DFT results

1. SnS2 (tin disulfide), atomically thin sheet, ε_biax = +3% in plane: PET-MAD-S 1.6 (machine-learned potential) (remark: without LO-TO splitting) top zone-centre optical mode 348 cm⁻¹